DFT results

DFT-PBEsol run on MoWSe6 (space group P4/n) (remark: doubtful: it relaxed to a cell whose proportions differ from the given one's by over 8%) finished: calculated band-gap energy = 0.35 eV
r²SCAN+rVV10 run on Ga4NP2As (space group Cm, #8) finished: calculated band-gap energy = 0.00 eV
DFT-HSE06 run on YAl2Ga2N5 (space group R3m), on the lattice of ScAl2Ga2N5 finished: calculated band-gap energy = 3.37 eV
WC run on Ga3Zn3Ti (space group R-3m, #166) finished: calculated band-gap energy = 0.00 eV
DFT-PBEsol run on Sn7C (space group Cm, #8) finished: calculated band-gap energy = 0.00 eV
DFT-HSE06 run on Au2Pt3 (space group R-3m, #166), +1.5% shear, axes [11-20] and [0001] finished: calculated band-gap energy = 0.00 eV
DFT (LDA) run on WGe3O8 (space group Immm, #71) finished: calculated band-gap energy = 0.00 eV
evGW0@r²SCAN run on AgYOS (space group R-3m, #166), cell parameters taken from YAgOSe finished: calculated band-gap energy = 1.88 eV